Calculations on a V_{O}⁰ center (site 4 of 5) in Cd2SiMoO7 [Cm, no. 8] (33-atom host supercell) with PBEsol yield an average displacement of first-nearest-neighbor atoms away from the defect site of -0.081 angstrom and a maximum host-atom displacement Δr_max of 0.219 angstrom.
With r2SCAN, we obtain for a W_{Ti}⁰ center in TiW2CN2 [P-6m2, no. 187] (24-atom host supercell) an average displacement of first-nearest-neighbor atoms away from the defect site of -0.012 angstrom and a maximum host-atom displacement Δr_max of 0.021 angstrom.
Calculations on a V_{O}⁰ center (site 1 of 3) in GeSi3O8 [Cmmm, no. 65] (24-atom host supercell) with r2SCAN yield an average displacement of first-nearest-neighbor atoms away from the defect site of -0.029 angstrom and a maximum host-atom displacement Δr_max of 0.079 angstrom.
With LDA, we obtain for a C_{N}⁰ center in Ti2CN [R-3m, no. 166] (28-atom host supercell) an average displacement of first-nearest-neighbor atoms away from the defect site of -0.002 angstrom and a maximum host-atom displacement Δr_max of 0.009 angstrom.